crystal	symmetry	system	method	result	observed
indium aluminum antimonide (In₃AlSb₄)	Cm	-	DFT-r2SCAN	energy relative to the Cm ordering with 42% unlike pairs 5.229 meV per atom	-
magnesium cadmium zinc oxide (Mg₂CdZn₂O₅)	R3m	+3% [0001] uniaxial strain	DFT-HSE06	calculated band gap 2.0 eV	-
antiperovskite Co₃InN	-	-1% [111] uniaxial strain	SevenNet-l3i5 (machine-learned potential)	strain-induced change in total energy 0.340 meV per atom; uniaxial stress (+ tensile, − compressive) -0.950 GPa	-
mercury aluminum telluride (HgAl₂Te₄)	I4̄	at 4 GPa	DFT-PBEsol	lattice parameter along the a axis 5.900 angstrom; c-axis length 11.50 angstrom; mass per unit volume 6.347 g/cm^3; average nearest-neighbor distance 2.613 angstrom; shortest Te nearest-neighbour distance 2.585 angstrom; maximum distance from Te to its first-shell neighbors 2.759 angstrom	HgAl2Te4 (defect chalcopyrite (uncertain), I-4) at ambient pressure: a = 6.004, c = 12.11 Å (298 K); HgAl2Te4 (defect chalcopyrite, I-4) at ambient pressure: density 5.81 g/cm³ (structure assignment marked uncertain)